Simulation summary

Calculations on osmium substituting for ruthenium (Os(Ru)) in RuSn2 (I4/mcm) (site fraction 1/8) with HSE06 hybrid DFT yield an electronic DOS in a window of about ±0.4 eV centered on the Fermi energy of 0.467 states/eV per atom.
With r2SCAN meta-GGA, we obtain for cobalt substituting for tin (Co(Sn)) in Ta3Sn (Pm-3n) (doped with 25% cobalt) an electronic DOS in a window of about ±0.4 eV centered on the Fermi energy of 1.101 states/eV per atom.
Calculations on silicon substituting for germanium (Si(Ge)) (next to 2 Co and 4 Fe) in Fe5CoGe6 (P2/m) (site fraction 1/12) with r2SCAN meta-GGA (remark: doubtful) yield an electronic DOS in a window of about ±0.4 eV centered on the Fermi energy of 0.563 states/eV per atom, a spin polarization near EF of -9.27 %, a net spin magnetic moment per cell of 16.97 μB and a largest on-site spin moment of 2.307 μB.
Calculations on cadmium substituting for indium (Cd(In)) (12-fold site) in Ag7Cu2In3 (Pm) (site fraction 1/9) with vdW-DF2 yield an electronic DOS in a window of about ±0.4 eV centered on the Fermi energy of 0.296 states/eV per atom.
With DFT (PBEsol), we obtain for aluminum substituting for magnesium (Al(Mg)) in D019 Mg3Y (P63/mmc) (site fraction 1/18) an electronic DOS in a window of about ±0.4 eV centered on the Fermi energy of 0.723 states/eV per atom.
With HSE06 hybrid DFT, we obtain for a neutral nitrogen vacancy defect (Vac(N)) (site 2 of 2) in Sc3Hf2ZrN6 (C2/m) (36-atom supercell) an electronic DOS in a window of about ±0.4 eV centered on the Fermi energy of 0.191 states/eV per atom.
With WC, we obtain for Ba2CaRuO6 (Fm-3m) (remark: not the ground state) an electronic DOS in a window of about ±0.4 eV centered on the Fermi energy of 0.400 states/eV per atom, a spin polarization near EF of 62.32 % and a largest on-site spin moment of 0.907 μB.
Calculations on YRuAl11 (P-1) with DFT-LDA yield an electronic DOS in a window of about ±0.4 eV centered on the Fermi energy of 0.415 states/eV per atom.
Calculations on a neutral Sn vacancy (site 2 of 2) in Y8Sn5Bi (I-4) (28-atom cell) with r2SCAN+SOC yield an electronic DOS in a window of about ±0.4 eV centered on the Fermi energy of 0.783 states/eV per atom.
With r2SCAN meta-GGA, we obtain for Ni5Cu3 (R-3m) an electronic DOS in a window of about ±0.4 eV centered on the Fermi energy of 0.951 states/eV per atom, a spin polarization near EF of -60.31 % and a largest on-site spin moment of 0.591 μB.
Calculations on tin substituting for antimony (Sn(Sb)) in AuSb (R-3m) (site fraction 1/14) with DFT (PBEsol) yield an electronic DOS in a window of about ±0.4 eV centered on the Fermi energy of 0.426 states/eV per atom.
Calculations on a neutral boron vacancy defect (Vac(B)) in CaRuB (P4/nmm) (24-atom supercell) with HSEsol yield an electronic DOS in a window of about ±0.4 eV centered on the Fermi energy of 0.521 states/eV per atom.